{"compound": "La3C", "space_group": "R-3m", "method": "MACE-MPA-0 (machine-learned potential)", "G_Hill [GPa]": 9.94, "VRH Young's modulus [GPa]": 26.79, "elastic stiffness c11 [GPa]": 64.20, "elastic stiffness c12 [GPa]": 26.83, "elastic stiffness c13 [GPa]": 18.74, "elastic stiffness c33 [GPa]": 30.44}
{"compound": "tetragonal Au6GaHf", "space_group": "P4/mmm, no. 123", "method": "DFT (r2SCAN)", "electronic DOS in a window of about ±0.2 eV centered on the Fermi energy [states/eV per atom]": 0.360}
{"compound": "trigonal Ca2CdO3", "space_group": "P-3m1, no. 164", "system": "on the lattice of Ca2MgO3", "method": "DFT-LDA", "theoretical direct band gap [eV]": 3.415}
{"compound": "trigonal Re3S4Se4Ta", "space_group": "P3m1, no. 156", "method": "DFT-LDA", "electronic DOS in a window of about ±0.4 eV centered on the Fermi energy [states/eV per atom]": 0.757, "maximum atom-resolved spin moment [Bohr magnetons]": 0.000}